First-principles data

Mg2CdZnO4 (Cm, no. 8), neutral point defect H_i, supercell of 32 atoms / DFT-PBEsol / calculated largest spacing between adjacent energy levels near the Fermi level: 0.908 eV / calculated HOMO-LUMO energy gap ΔE_HL: 0.000 eV
Pd4Cu3Sn2 (C2/m, no. 12) / DFT-HSE06 / calculated energy gap: 0.00 eV
SrHfP2 (R3m, no. 160), point defect Ge_P (6-fold site), substitution level 1/14 / DFT-PBEsol / substitution energy: 1.90 eV
rock-salt MgSe, vanadium replacing Mg, substitution level 1/16 / DFT-r2SCAN / lattice parameter along the a axis: 5.456 Å / ⟨d⟩ from the doped site to its 6 NNs: 2.700 Å / lattice volume change on a per-atom basis: -0.456 %
(10-10) LaIr2PdAl4 surface (R-3m, no. 166), 4.9 Å thick layer / HISS (remark: doubtful) / D(E) averaged from about 0.2 eV below to about 0.2 eV above E_F: 0.339 states/eV per atom
(100) Ca2MgPt2 surface (Immm, no. 71), 6.4 Å thick layer / r2SCAN+rVV10+SOC (remark: doubtful: it includes the strain energy of another functional's geometry) / surface energy per unit area: 1.25 J/m²
Y2O2BrI (P4mm, no. 99), 2D slab, 1 monolayer / DFT (LDA) (remark: doubtful) / ionisation energy: 6.31 eV
Y3PSe2 (P-3m1, no. 164) / DFT-HSE06 / D(E) averaged from about 0.2 eV below to about 0.2 eV above E_F: 0.332 states/eV per atom